{"formula": "AlPS₄", "sg": "No. 112", "case": "Al-site Sn, site fraction 1/4", "xc": "PBE+D3(BJ)", "lattice constant c [Å]": 8.312, "mean distance from the doped site to its 4 nearest neighbours [Å]": 2.595, "change in volume per atom [%]": 2.167}
{"formula": "Mg2Zn3O5", "sg": "Imm2", "case": "Fe substituting for Zn (site 2 of 2), 1 in 9", "xc": "B3LYP", "calculated widest gap near the Fermi level [eV]": 1.524, "calculated gap between filled and empty levels [eV]": 0.955, "net spin moment of the cell [μB]": 4.021, "largest spin moment on one atom [μB]": 3.534, "experiment": "Zn0.6Mg0.4O (alloy, wurtzite, P63mc): optical gap = 4.35 eV (film, 298 K, approximate, excitonic absorption edge, barrier layers, optical transmittance)"}
{"formula": "CdAs2", "sg": "I4122", "case": "neutral Cd-on-As antisite, 24-atom cell, As-rich", "xc": "PET-OMAD-S (machine-learned potential)", "formation energy [eV]": 1.55}
{"formula": "SnAlInGeO₆", "sg": "No. 146", "xc": "DFT-PBE", "calculated band gap [eV]": 1.24}
{"formula": "Li2TiF6", "sg": "P42/mnm", "case": "(001) surface, 18.1 Å film", "xc": "r2SCAN+D3(BJ)-ATM", "electron affinity [eV]": 3.66}
{"formula": "AgAuS", "sg": "Cmcm", "case": "(100) surface, 6.7 Å film", "xc": "WC", "remark": "doubtful: it includes the strain energy of another functional's geometry", "surface energy [J/m²]": 0.48}
{"formula": "tetragonal LaOCl", "sg": "P4/nmm", "case": "(100) surface, 6.2 Å film", "xc": "PBE+D3(BJ)", "electron affinity [eV]": 1.63}
{"formula": "rock-salt NaCl", "sg": "Fm-3m", "case": "(001) surface, 5.6 Å film", "xc": "PBE0@PBE", "calculated smallest direct gap [eV]": 7.155, "experiment": "bulk NaCl (Fm-3m): band gap = 8.6 eV (298 K)"}
{"formula": "Ti₂Mo₃", "sg": "No. 12", "case": "(100) slab, 19.0 Å thick film", "xc": "DFT (LDA)", "density of states within about 0.2 eV of the Fermi level [states/eV per atom]": 1.080}
{"formula": "CsKAg₂O₂", "sg": "No. 71", "xc": "mBJ", "hole mass (harmonic mean over directions) [m_e]": 1.766}
{"formula": "C", "sg": "No. 166", "case": "neutral native C interstitial, 36-atom supercell", "xc": "SCC-DFTB+LJ (tight binding)", "remark": "doubtful: the moment doesn't fit the electron count, so bands are partly filled on this k-mesh", "calculated gap between filled and empty levels [eV]": 0.000}
{"formula": "GeSi₃", "sg": "No. 156", "case": "(11-20) slab, d_slab = 11.7 Å, hydrogen termination", "xc": "DFT-PBE", "surface energy relative to the bulk and H2 molecules [J/m²]": 0.177}
{"formula": "Si₃C", "sg": "No. 166", "xc": "DFT (LDA)", "density of states within about 0.4 eV of the Fermi level [states/eV per atom]": 0.203}
{"formula": "Pd₂Si", "sg": "No. 62", "case": "Pd-site Cd (4-fold site), site fraction 1/16", "xc": "DFT (r2SCAN)", "lattice constant a [Å]": 6.401, "lattice constant b [Å]": 3.686, "lattice constant c [Å]": 7.384, "mean distance from the doped site to its 4 nearest neighbours [Å]": 2.611, "change in volume per atom [%]": 2.206}
{"formula": "SnGe₉Si₂", "sg": "No. 156", "case": "neutral Sn on the Si site (site 1 of 2), 36-atom supercell", "xc": "DFT-PBEsol", "mean outward shift of the defect site's first shell of neighbours [Å]": 0.175, "largest shift of a host atom [Å]": 0.181}
{"formula": "Mg₂GeSnN₄", "sg": "No. 7", "xc": "DFT (LDA)", "formation energy [eV per atom]": -0.87}
{"formula": "GeSb₂Se₂Te₂", "sg": "No. 160", "case": "Sb-site Cd (next to 6 Se), site fraction 1/8", "xc": "rev-vdW-DF2", "lattice constant a [Å]": 4.130, "mean distance from the doped site to its 6 nearest neighbours [Å]": 2.874, "change in volume per atom [%]": -1.216}
{"formula": "Sn2SiGeO8", "sg": "P1", "xc": "SevenNet-0 (machine-learned potential)", "volume [Å³ per atom]": 20.2}
{"formula": "vacancy-ordered double perovskite Rb2PdCl6", "sg": "Fm-3m", "xc": "MACE-MPA-0 (machine-learned potential)", "formation energy [eV per atom]": -1.30}
{"formula": "TiGeSi", "sg": "C2/c", "case": "(001) surface, 4.3 Å film", "xc": "DFT-PBEsol", "mean distance to the nearest neighbour [Å]": 2.500, "distance between the film's outermost nuclei [Å]": 2.401, "shortest distance between two atoms [Å]": 2.399}
{"formula": "K₂SBr₃I₃", "sg": "No. 160", "xc": "DFT-PBEsol", "formation energy [eV per atom]": -0.86}
{"formula": "Pb₂SSe", "sg": "No. 99", "case": "(110) slab, 18.4 Å thick film", "xc": "DFT (r2SCAN)", "ionization potential [eV]": 4.63}
{"formula": "Cu₄InGaAl₂O₈", "sg": "No. 10", "xc": "DFT-PBE", "volume [Å³ per atom]": 11.5}
{"formula": "ZrTiSi₄", "sg": "No. 22", "case": "(110) slab, 6.4 Å thick film", "xc": "MACE-MPA-0 (machine-learned potential)", "surface energy [J/m²]": 1.93}
{"formula": "K₄IrO₄", "sg": "No. 87", "xc": "DFT-PBEsol", "lattice constant a [Å]": 7.808, "lattice constant c [Å]": 5.333, "density [g/cm³]": 4.214, "mean distance to the nearest neighbour [Å]": 2.207, "shortest distance between two atoms [Å]": 1.917}
{"formula": "Sc₂In", "case": "thin film exposing the (10-10) face, t ≈ 9 Å, outermost Sc atoms replaced with Hf", "xc": "DFT-PBEsol", "density of states within about 0.2 eV of the Fermi level [states/eV per atom]": 1.213}
{"formula": "Ta₂Sn₂Se₃S₅", "case": "two-dimensional (2D) nanosheet", "xc": "DFT-PBE", "remark": "doubtful: it includes the strain energy of another functional's geometry", "energy of mixing from TaSnS4 and TaSnSe4 as such sheets [meV/atom]": -7.260}
{"formula": "GaTa4Se8", "sg": "F-43m", "case": "(001) surface, 15.5 Å film", "xc": "DFT-PBEsol", "surface energy [J/m²]": 0.42}
{"formula": "Ge₃Si", "sg": "No. 2", "case": "Si-site In, site fraction 1/8", "xc": "DFT (LDA)", "calculated gap between filled and empty levels [eV]": 0.000}
{"formula": "hcp Hf", "sg": "No. 194", "case": "(11-20) slab, 8.0 Å thick film", "xc": "optB88-vdW", "remark": "doubtful: it includes the strain energy of another functional's geometry", "surface energy [J/m²]": 2.10}
{"formula": "Tl₂BiAsCl₈", "sg": "No. 71", "xc": "SevenNet-l3i5 (machine-learned potential)", "volume [Å³ per atom]": 34.9}
{"formula": "HfTiGe₂Si₂", "sg": "No. 22", "case": "Hf-site Sc, dopant: Sc, 12.5%", "xc": "DFT (r2SCAN)", "lattice constant a [Å]": 5.018, "lattice constant b [Å]": 8.632, "lattice constant c [Å]": 8.825, "mean distance from the doped site to its 10 nearest neighbours [Å]": 2.793, "change in volume per atom [%]": 0.153}